Calculated properties

formula & functional & valence band offset (film relative to the substrate) [eV] & conduction band offset (film relative to the substrate) [eV] \\
\hline
I222 Ag2BaSnSe4(001) on Fd-3m Ca2Ta2O7(100) & r²SCAN+rVV10 with HSE06 band edges & 2.00 & -0.84 \\
F-43m GaSb(110) on Pm-3m LaAlO3(110) & r²SCAN+rVV10 with HSE06 band edges & 3.73 & -0.53 \\